Formula, Space group, Method, Remark, Result
Am1 Ce2 N3, "Immm, orthorhombic", DFT-r2SCAN, -, ρλ along the worst axis 157 ×10⁻¹⁶ Ω m²
Al1 Au1 Mn1, "P4/mmm, tetragonal", DFT-r2SCAN, -, ω_p 5.92 eV; √⟨v_F²⟩ 7.89 ×10⁵ m/s; bulk resistivity × electron mean free path 12.2 ×10⁻¹⁶ Ω m²; minimum plasma frequency 5.52 eV; highest plasma frequency ω_p in any direction 6.11 eV; product of resistivity and electron mean free path along the most favourable axis 10.8 ×10⁻¹⁶ Ω m²
Ti2Nb3Ru, P63/mmc, DFT-r2SCAN, -, hyperbolic bandwidth 0.00 eV; mean imaginary dielectric constant ε₂ due to interband transitions at wavelengths of 800 to 2500 nm 64
Mn2Si2O7, C2/m, r2SCAN+U, elastically unstable, single-crystal elastic constant C44 92.7 GPa; single-crystal elastic constant C55 79.8 GPa; single-crystal elastic constant C66 2.2 GPa; single-crystal elastic constant C15 32.8 GPa; single-crystal elastic constant C25 31.3 GPa; single-crystal elastic constant C35 51.5 GPa